With RPBE//r2SCAN+rVV10, we obtain for the removal of one surface atom as ZrF4(g) on fluorinated ZrO2(-111) (monoclinic, rearranged, with F) following O → 2 F substitution at 0.8 sites/nm² (surface unit cell of 1.33 nm²) (remark: not checked against measurements; a rebuilt layer, which a real surface needn't reach; an upper bound) a removal energy (at the easiest site found, with any ligands taken from the surface) of 0.14 eV.
Calculations on the removal of one surface atom as H2O(g) on α-quartz SiO2(0001) with 9.7 OH per nm² before adsorption, all in geminal Si(OH)2 pairs, after taking up 1.4 HCl per nm² (surface unit cell of 1.44 nm²) with rev-vdW-DF2//r2SCAN+rVV10 (remark: not checked against measurements; an upper bound) yield a removal energy (at the easiest site found, with any ligands taken from the surface) of 0.83 eV.